Simulation summary

r²SCAN gives YRu2Zn2B (P4/mmm, #123) an electrons per atom (filled shells, B 2p) of 2.4 and a band centre from the Fermi level (filled shells, B 2p) of -3.50 eV.
r²SCAN predicts that ordered Mg1.5Zn0.5Ga (Ibam, #72) has an electrons per atom (filled shells, Zn 3d) of 10, a band centre from the Fermi level (filled shells, Zn 3d) of -7.64 eV, an electrons per atom (filled shells, Ga 4s) of 1.7, a band centre from the Fermi level (filled shells, Ga 4s) of -6.33 eV, an electrons per atom (filled shells, Ga 4p) of 3.5 and a band centre from the Fermi level (filled shells, Ga 4p) of -2.40 eV.
r²SCAN gives GaMoSbO6 (P42nm) an electrons per atom (filled shells, Sb 5s) of 0.8, a band centre from the valence band top (filled shells, Sb 5s) of -10.25 eV, an electrons per atom (filled shells, Sb 5p) of 1.1, a band centre from the valence band top (filled shells, Sb 5p) of -7.08 eV, an electrons per atom (filled shells, O 2p) of 5.0 and a band centre from the valence band top (filled shells, O 2p) of -5.00 eV.
r²SCAN gives Sc2Rh3Ge5 (Cmc21) an electrons per atom (filled shells, Sc 3d) of 1.9, a band centre from the Fermi level (filled shells, Sc 3d) of -2.19 eV, an electrons per atom (filled shells, Rh 4d) of 8.4, a band centre from the Fermi level (filled shells, Rh 4d) of -3.02 eV, an electrons per atom (filled shells, Ge 4s) of 1.4 and a band centre from the Fermi level (filled shells, Ge 4s) of -9.02 eV.
r²SCAN predicts that Sr2Pt4GaSn3 (P-4m2) has an electrons per atom (filled shells, Pt 5d) of 9.1, a band centre from the Fermi level (filled shells, Pt 5d) of -3.40 eV, an electrons per atom (filled shells, Ga 4s) of 1.4, a band centre from the Fermi level (filled shells, Ga 4s) of -6.31 eV, an electrons per atom (filled shells, Ga 4p) of 2.2 and a band centre from the Fermi level (filled shells, Ga 4p) of -3.14 eV.
r²SCAN gives AcAl(PO4)2 (C2/m, #12) an electrons per atom (filled shells, Al 3p) of 0.7, a band centre from the valence band top (filled shells, Al 3p) of -5.51 eV, an electrons per atom (filled shells, Ac 6d) of 0.9, a band centre from the valence band top (filled shells, Ac 6d) of -3.28 eV, an electrons per atom (filled shells, Ac 5f) of 0.4 and a band centre from the valence band top (filled shells, Ac 5f) of -2.74 eV.
r2SCAN+rVV10 predicts that C15H8FNO2 (P-1, #2) has an electrons per atom (filled shells, C 2p) of 2.6, a band centre from the valence band top (filled shells, C 2p) of -5.31 eV, an electrons per atom (filled shells, H 1s) of 0.7, a band centre from the valence band top (filled shells, H 1s) of -6.35 eV, an electrons per atom (filled shells, O 2p) of 4.4 and a band centre from the valence band top (filled shells, O 2p) of -4.56 eV.
r2SCAN+rVV10 predicts that Cs3MoS3 (C2/m, #12) has an electrons per atom (filled shells, Cs 5p) of 6.0, a band centre from the valence band top (filled shells, Cs 5p) of -9.11 eV, an electrons per atom (filled shells, Mo 4d) of 5.0, a band centre from the valence band top (filled shells, Mo 4d) of -2.60 eV, an electrons per atom (filled shells, S 3p) of 5.0 and a band centre from the valence band top (filled shells, S 3p) of -2.58 eV.
r2SCAN+rVV10 gives Sn3BiAs4 (Cmmm) an electrons per atom (filled shells, Sn 5s) of 1.6, a band centre from the Fermi level (filled shells, Sn 5s) of -6.86 eV, an electrons per atom (filled shells, Sn 5p) of 2.1, an electrons per atom (filled shells, Bi 6s) of 1.9, a band centre from the Fermi level (filled shells, Bi 6s) of -10.86 eV and an electrons per atom (filled shells, Bi 6p) of 2.6.
r2SCAN+U predicts that FeGa2VO6 (C2/c) has an electrons per atom (filled shells, V 3d) of 2.9, a band centre from the valence band top (filled shells, V 3d) of -4.12 eV, an electrons per atom (filled shells, O 2p) of 5.0 and a band centre from the valence band top (filled shells, O 2p) of -4.43 eV.
r²SCAN predicts that NbV3Ru4 (P4/mmm, #123) has an electrons per atom (filled shells, Nb 4d) of 4.1, a band centre from the Fermi level (filled shells, Nb 4d) of -2.26 eV, an electrons per atom (filled shells, V 3d) of 3.8, a band centre from the Fermi level (filled shells, V 3d) of -2.97 eV, an electrons per atom (filled shells, Ru 4d) of 7.3 and a band centre from the Fermi level (filled shells, Ru 4d) of -3.41 eV.
r²SCAN predicts that CaBiO3 (R3, #146) has an electrons per atom (filled shells, Bi 6s) of 1.4, a band centre from the valence band top (filled shells, Bi 6s) of -8.84 eV, an electrons per atom (filled shells, Bi 6p) of 1.2, a band centre from the valence band top (filled shells, Bi 6p) of -4.23 eV, an electrons per atom (filled shells, O 2p) of 5.1 and a band centre from the valence band top (filled shells, O 2p) of -2.53 eV.
r2SCAN+rVV10 predicts that C10H12N6O4S2 (P-1, #2) has an electrons per atom (filled shells, N 2p) of 3.8, a band centre from the valence band top (filled shells, N 2p) of -4.50 eV, an electrons per atom (filled shells, S 3p) of 2.7 and a band centre from the valence band top (filled shells, S 3p) of -4.71 eV.
r²SCAN predicts that La2YAg3 (P4/mmm, #123) has an electrons per atom (filled shells, La 5d) of 2.3, a band centre from the Fermi level (filled shells, La 5d) of -1.69 eV, an electrons per atom (filled shells, La 4f) of 0.1, a band centre from the Fermi level (filled shells, La 4f) of -1.45 eV, an electrons per atom (filled shells, Y 4d) of 2.1 and a band centre from the Fermi level (filled shells, Y 4d) of -1.90 eV.
r²SCAN gives VPt12Sn3 (P4/mmm, #123) an electrons per atom (filled shells, Sn 5p) of 2.5 and a band centre from the Fermi level (filled shells, Sn 5p) of -5.53 eV.
r2SCAN+rVV10 gives C12H19BiN2O4S (Pc) an electrons per atom (filled shells, Bi 6p) of 1.8, a band centre from the valence band top (filled shells, Bi 6p) of -2.24 eV, an electrons per atom (filled shells, C 2p) of 2.9, a band centre from the valence band top (filled shells, C 2p) of -4.40 eV, an electrons per atom (filled shells, O 2p) of 4.9 and a band centre from the valence band top (filled shells, O 2p) of -2.80 eV.
r²SCAN gives La15GdO24 (C2, #5) an electrons per atom (filled shells, Gd 4f) of 7.1, a band centre from the valence band top (filled shells, Gd 4f) of -1.99 eV, an electrons per atom (filled shells, O 2p) of 4.8 and a band centre from the valence band top (filled shells, O 2p) of -1.10 eV.
r²SCAN predicts that HoCo3Ga2 (P6/mmm, #191) has an electrons per atom (filled shells, Ho 5d) of 2.2, a band centre from the Fermi level (filled shells, Ho 5d) of -2.81 eV, an electrons per atom (filled shells, Co 3d) of 7.8, a band centre from the Fermi level (filled shells, Co 3d) of -2.36 eV, an electrons per atom (filled shells, Ga 4s) of 1.1 and a band centre from the Fermi level (filled shells, Ga 4s) of -7.36 eV.
r2SCAN+rVV10 gives C10H12La2O16 (P21/c) an electrons per atom (filled shells, C 2p) of 2.2, a band centre from the valence band top (filled shells, C 2p) of -5.65 eV, an electrons per atom (filled shells, O 2p) of 4.6 and a band centre from the valence band top (filled shells, O 2p) of -3.09 eV.
r2SCAN+rVV10 gives CrNb2Te2Se4 (P1, #1) an electrons per atom (filled shells, Cr 3d) of 5.1, a band centre from the Fermi level (filled shells, Cr 3d) of -1.76 eV, an electrons per atom (filled shells, Nb 4d) of 4.1, an electrons per atom (filled shells, Te 5s) of 1.8, a band centre from the Fermi level (filled shells, Te 5s) of -11.05 eV and an electrons per atom (filled shells, Te 5p) of 4.2.
r2SCAN+rVV10 predicts that NbPo2 (R3m) has an electrons per atom (filled shells, Nb 4d) of 4.2, a band centre from the Fermi level (filled shells, Nb 4d) of -2.09 eV, an electrons per atom (filled shells, Po 6p) of 4.2 and a band centre from the Fermi level (filled shells, Po 6p) of -2.72 eV.
r2SCAN+rVV10 predicts that (NH4)2TiP4O13 (P-1, #2) has an electrons per atom (filled shells, P 3p) of 1.1, a band centre from the valence band top (filled shells, P 3p) of -5.28 eV, an electrons per atom (filled shells, O 2p) of 5.0 and a band centre from the valence band top (filled shells, O 2p) of -2.71 eV.
r²SCAN predicts that Y4N2S3 (C2/c) has an electrons per atom (filled shells, Y 4d) of 1.6, a band centre from the valence band top (filled shells, Y 4d) of -2.28 eV, an electrons per atom (filled shells, N 2p) of 4.1, a band centre from the valence band top (filled shells, N 2p) of -1.30 eV, an electrons per atom (filled shells, S 3p) of 4.8 and a band centre from the valence band top (filled shells, S 3p) of -2.40 eV.
r2SCAN+rVV10 gives Cs2Au2ThSe4 (C2/m, #12) an electrons per atom (filled shells, Cs 5p) of 6.0, a band centre from the valence band top (filled shells, Cs 5p) of -8.89 eV, an electrons per atom (filled shells, Au 5d) of 9.6, a band centre from the valence band top (filled shells, Au 5d) of -3.77 eV, an electrons per atom (filled shells, Th 6d) of 2.4 and an electrons per atom (filled shells, Th 5f) of 0.6.